First-principles data

Q: What does HSE06 ΔSCF on r2SCAN geometries give for the complex formed by substitutional F on the O site and substitutional Ca on the Hf site (F_O–Ca_Hf) in monoclinic HfO2 (charge -1, on the O site with 3 Hf at 2.04 to 2.14 Å, atom: F with 2 Hf at 2.09 to 2.21 Å, 1 Ca at 2.24 Å and 2 O at 2.47 to 2.62 Å, part of the defect) (remark: such values missed their lab check, which had only other elements)?
A: The F 1s XPS chemical shift vs. F on the O site (q = +1) is -0.82 eV.

Task: estimate the RPBE//rev-vdW-DF2 result for the reaction Ru(C2H5)Cp(CO)2* → RuCp(CO)2* + C2H5* on Ru(10-15) precovered with 11.8 H per nm² (1.69 nm² of surface per periodic cell) (remark: it binds differently on the clean surface).
Answer: ΔEa,app (covered − clean), with gas-phase reference states 0.99 eV

Q: What does PBEsol on HSE06 geometries give for C on O's site next to Zn on Al's site in α-Al2O3 in R-3c (charge 0, spin 1/2, about C1 symmetry, nucleus: C with 1 O at 1.57 Å and 3 Al at 1.94 to 2.04 Å, part of the defect and with the most spin) (remark: this charge is never the stable one)?
A: The ¹³C isotropic hyperfine parameter a_iso is 53.8 MHz, the dipolar ¹³C hyperfine coupling constant T (A∥ = a_iso + 2T) is 64.9 MHz and the atomic spin population (Voronoi partitioning) is 0.630 electrons.

Q: What does r2SCAN give for C-site N in the core of the 30° C-core Shockley partial in SiC in F-43m, No. 216 (Burgers vector 1/6⟨112⟩, line along ⟨110⟩, glide plane (111), core structure: glide set, with its core atoms paired along the line, one defect per 12.3 Å of line)?
A: The distance between N and its closest neighboring atom at the core, charge 0 is 1.75 Å, the Löwdin charge on N at the dislocation core in charge state 0 is -0.98 e, the Hirshfeld magnetic moment of N at the dislocation core in charge state 0 is 0.02 Bohr magnetons, the core-centre distance of the minimum-energy site, charge 0 is 0.5 Å and the Voronoi excess volume, before segregation, of its most favourable core site at charge 0 is -4.2 %.

Q: What does harmonic transition-state theory on rev-vdW-DF2 give for the reaction MoCp2Cl2* → Mo(cyclo[CCHCHCHCH])CpCl2* + H* on Mo(110) precovered with 14.3 Zn per nm² (1.75 nm² of surface per periodic cell) (remark: this method missed its lab check on clean surfaces' barriers; the barrier may be too high, as the path starts above the reactants' lowest state; may be too fast, as any rise to the separated fragments isn't counted)?
A: The lg(k_fwd/s⁻¹) at 200 °C is 1.7, the lg(k_fwd/s⁻¹) at 300 °C is 3.5, the lg(k_fwd/s⁻¹) at 400 °C is 4.9 and the common logarithm of the reaction probability per molecule striking the surface from the gas at 300 °C is -3.2.

Q: What does PBEsol ΔSCF on r2SCAN+rVV10 geometries give for a Hf atom (in a molecule with no bond to the surface; bonded to 4 N) of intact adsorbed Hf(NEtMe)4 on α-cristobalite SiO2(101) slab terminated by 2.4 Me3SiO and 2.4 OH groups per nm² of surface (adsorbate coverage of 0.61 per nm²) (remark: not checked against measurements; one of several forms of this termination; less sure for a transition metal in a compound)?
A: The shift in Hf 4f7/2 binding energy from that of Hf with 4 N nearest neighbours in Hf(NEtMe)4 vapour is -0.63 eV.

Task: estimate the rev-vdW-DF2//r2SCAN+rVV10 result for the reaction SnH4(g) + H* → SnH3* + H2(g) (exchange with a surface group; the molecule's Sn atom gives one of its own H atoms to the leaving group, and takes the surface's) at a surface Si atom on H-covered Si(111) (1.15 nm² cell) (remark: not checked against measurements).
Answer: ΔE‡ relative to the adsorbed reactants 1.84 eV, relative energy of the TS (separated reactants = 0) 1.67 eV, activation barrier for the reverse reaction, starting from the adsorbed products 2.22 eV and effective activation barrier E_eff (maximum height of any state above any preceding state, desorption included) 1.84 eV

Task: estimate the r2SCAN result for a Ti atom (bonded to 5 N at 1.93 to 2.16 Å and 1 F at 2.45 Å; bonded to the added F; 2.2 Å into the electrode from the electrode's outer plane) at interstitial F (2.4 Å into the electrode from the electrode's outer plane) in a stack of m-phase ZrO2(010) film between TiN(001) contacts with 5.5 added oxygen atoms per square nanometer (remark: one small model of the interface; includes a wider rearrangement of the stack; atoms move off their sites).
Answer: ground-state atoms-in-molecules (AIM) charge on Ti 1.87 e

Task: estimate the PBEsol (partly with r2SCAN force constants) + T-matrix and Boltzmann transport result for interstitial C (C_i) in beta-Ga2O3 (direction-averaged, q = +4, n_def = 1e20 cm⁻³, carrier-phonon scattering not included) (remark: the same calculation in r2SCAN missed its lab check on dopants that give free carriers; the defect's scattering is probably a little low; rough, as a distortion around the defect is nearly unstable).
Answer: lattice thermal conductivity at room temperature with a boundary scattering length of 20 nm 3.99 W/(m K), lattice thermal conductivity at room temperature with a boundary scattering length of 100 nm 5.40 W/(m K) and lattice thermal conductivity at room temperature with a boundary scattering length of 1000 nm 7.10 W/(m K)

Q: What does HSE06 give for Ca on Zr's site next to Nb on Zr's site in monoclinic ZrO2 in P21/c (in its lowest form at each charge) (remark: not checked against measurements)?
A: The change in defect formation energy at -1.5% volumetric strain under hydrostatic deformation, charge state -1, Fermi level at the VBM is 67 meV, the change in defect formation energy at +1.5% volumetric strain under hydrostatic deformation, charge state -1, Fermi level at the VBM is -65 meV, the strain-induced shift in formation energy under -2% in-plane biaxial strain on (001), q = -1, EF = E_VBM is 190 meV, the strain-induced shift in formation energy under +2% in-plane biaxial strain on (001), q = -1, EF = E_VBM is -177 meV, the strain-induced shift in formation energy for charge state q = -1 with EF at the valence band maximum, uniaxial stress along [100], ε = -1% is 53 meV and the strain-induced shift in formation energy for charge state q = -1 with EF at the valence band maximum, uniaxial stress along [100], ε = +1% is -56 meV.

Task: estimate the ωB97X-D3(BJ) result for the gas-phase protolysis MoCp2Cl2 + HCOOH → Mo(HCOO)Cp2Cl + HCl.
Answer: newly formed Mo–O bond distance in product 1 2.09 Å, Mayer bond order of the first product's new molybdenum–oxygen bond 0.65, net atomic charge of Mo in the first product by Hirshfeld partitioning 0.55 e, d(H–Cl) of the new bond in the second product 1.28 Å and Mayer bond order (MBO) of the newly formed H–Cl bond in the second product 0.99

Task: estimate the r2SCAN result for cubic BN (F-43m) with C on 6.25% of the B sites (5.3×10²¹ cm⁻³) (periodic array of neutral dopants, at the undoped r2SCAN lattice, site symmetry 3m, no spin-orbit coupling) (remark: not checked against measurements; the valence band edge is ill-defined).
Answer: mean energy of the minority-spin C p level in the conduction band (above the valence band edge) 5.50 eV, bottom of the minority-spin C p level in the conduction band (above the valence band edge) 4.77 eV, top of the minority-spin C p level in the conduction band (above the valence band edge) 5.77 eV, filling of the minority-spin C p level in the conduction band 0.0 % and share on C of the minority-spin C p level in the conduction band 42 %

Task: estimate the r2SCAN result for substitutional Rh on the Ta site (Rh_Ta) in Ta2C in P-3m1, No. 164.
Answer: net Bader charge of rhodium -0.49 e, local magnetic moment on Rh 0 Bohr magnetons, relaxation volume -3.0 Å3 and nearest Rh–C separation 2.22 Å

Task: estimate the r2SCAN+rVV10//rev-vdW-DF2 result for the surface reaction CH2CHCHO_ads → CH2CHCO_ads + H_ads on single-crystal Ni(111) (remark: the same calculation in rev-vdW-DF2 missed its lab check).
Answer: reaction barrier measured from the adsorbed reactant 0.54 eV and ETS relative to the gas-phase reactant -1.71 eV